{"formula": "corundum-type Ti2O3", "case": "Sb-on-Ti substitution (SbTi), on 1 of 16 sublattice sites", "xc": "DFT-r2SCAN", "remark": "doubtful", "substitution energy [eV]": 6.96}
{"formula": "Si3C", "sg": "P-6m2", "case": "O-on-C substitution (OC), on 1 of 8 sublattice sites", "xc": "DFT-r2SCAN", "substitution energy [eV]": -1.67}
{"formula": "Ca2MgCu2", "sg": "P-3m1", "case": "Pb-on-Mg substitution (PbMg), on 1 of 6 sublattice sites", "xc": "DFT-PBEsol", "substitution energy [eV]": 0.02}
{"formula": "Ca2Ag6Zn", "sg": "P-3m1", "case": "Cu substituting for Ag, 1 in 18", "xc": "PET-OMat-S (machine-learned potential)", "substitution energy [eV]": 0.28}
{"formula": "Zr2Si", "sg": "I4/mcm", "case": "Na-on-Si substitution (NaSi), on 1 of 8 sublattice sites", "xc": "DFT-PBEsol", "substitution energy [eV]": 5.28}
{"formula": "Ni6Zn2N", "sg": "P4/mmm", "case": "In-on-Zn substitution (InZn), on 1 of 8 sublattice sites", "xc": "DFT-r2SCAN", "substitution energy [eV]": 0.34}
{"formula": "black P", "sg": "Cmce", "case": "substitutional C (CP), on 1 of 24 sublattice sites", "xc": "HSE06+D3(BJ)", "remark": "doubtful: it includes the strain energy of another functional's geometry", "substitution energy [eV]": 2.05}
{"formula": "Ti3Zn2Ga", "sg": "C2/m", "case": "Si substituting for Ga, 1 in 6", "xc": "PET-OMat-S (machine-learned potential)", "substitution energy [eV]": -0.33}